Compound & Case & Functional & Remark & Surface excess stress per side of the slab, parallel to the 5.01 Å cell axis (negative if compressive) [N/m] & Excess in-plane normal force per unit width per face perpendicular to the 5.01 Å cell edge (positive in tension) [N/m] & abs. excess shear stress (per face, along the 5.01 Å cell axis) [N/m] \\
\hline
freestanding HfO2 membrane with (001) faces and 6 cation layers, derived from the polar oIII polymorph (Pca2_1) & polar axis c, with 1 HCl taken up on each face per 26 Å² cell, faces named by its polarization as cut & r2SCAN+rVV10 & not checked against measurements; the film left that phase as it relaxed, and what it became depends on the search & -1.68 & -0.32 & 1.68 \\